First-principles data

We ran r²SCAN+rVV10 on Rb2Rh2Se6U [C2/m] and found that its largest magnetic moment from the spin density integrated over an atomic sphere is 1.86 μ_B.
When CeHPo [P-6m2] is calculated with HSE06, the calculated band gap is 2.18 eV.
We ran r²SCAN+rVV10 on La3P2S [Immm] and found that its real part of the relative permittivity at 633 nm is 8.2 and its dielectric loss factor ε″ at 633 nm wavelength is 3.3.
When Nb2Se2TaTe4 [P3m1] is calculated with r²SCAN+rVV10, the plasma energy is 1.41 eV, the RMS Fermi velocity is 2.40 ×10⁵ m/s, the figure of merit ρ0λ is 63.6 ×10⁻¹⁶ Ω m², the lowest plasma frequency ωp is 0.03 eV, the max. plasma freq. is 1.73 eV and the resistivity–mean free path product along the best axis is 42.4 ×10⁻¹⁶ Ω m².
When Ba4SrRu3O12 [P63mc] is calculated with r2SCAN, the E_hull is 5 meV/atom, the E_coh is 5.39 eV atom⁻¹ and the mass per unit volume is 6.37 g/cc.
When AsCl6CuFr2 [Fm-3m] is calculated with r²SCAN+rVV10, the E_hull is 33 meV/atom, the mass per unit volume is 5.07 g/cc and the spin-orbit-corrected formation energy per atom is -1.434 eV atom⁻¹.
When TiFe4Si2 [P42/mnm] is calculated with r2SCAN, the shortest Fe–Si distance is 2.35 Å and the shortest Ti–Si distance is 2.75 Å.
We ran r2SCAN on melilite-type Eu2N7P3 and found that its Eu magnetic moment is 6.08 μ_B.